Within r2SCAN, Li2Ag5Ga (Pbam) is found to have a net magnetization of 0.0 μ_B/atom.

Within r²SCAN+rVV10, Sr2ZnSbP (P-6m2) is found to have a net magnetization of 0.0 μ_B/atom.